DFT (r2SCAN) gives HfZnP₂ (space group P3m1) a total magnetic moment per atom of 0.00 μB/atom.
hybrid DFT (HSE06) gives Cs2CuAlCl2F4 (space group P21/m) a total magnetic moment per atom of 0.00 μB/atom.
DFT (r2SCAN) predicts that Rh2IrIn3 (space group Immm) has a total magnetic moment per atom of 0.00 μB/atom.
DFT (r2SCAN) predicts that Ti3NbC4 (space group I4/mmm) has a total magnetic moment per atom of 0.00 μB/atom.
DFT (r2SCAN) gives Cu₁₀MnPd(PO₄)₄ (space group P1) a total magnetic moment per atom of 0.00 μB/atom.
DFT (r2SCAN) gives Ag₁₅MoI₂F₁₂ (space group C2/m) (remark: the magnetic order is undecided) a total magnetic moment per atom of 0.15 μB/atom.
hybrid DFT (HSE06) gives RbNaSc₂O₄ (space group P6₃/mmc) a total magnetic moment per atom of 0.00 μB/atom.
r²SCANh predicts that Ag16Hg8PdGe8S31 (space group P1) has a total magnetic moment per atom of 0.00 μB/atom.
DFT (r2SCAN) gives Au₂GaGe₃As (space group Pmma) a total magnetic moment per atom of 0.00 μB/atom.
DFT (r2SCAN) predicts that CaSc₂S₄ (space group Pnma) has a total magnetic moment per atom of 0.00 μB/atom.
r²SCAN+U predicts that VO (space group Cmcm) has a total magnetic moment per atom of 0.00 μB/atom.
DFT (r2SCAN) gives Ce4AlSi3O16 (space group P-4m2) (remark: the magnetic order is undecided) a total magnetic moment per atom of 0.04 μB/atom.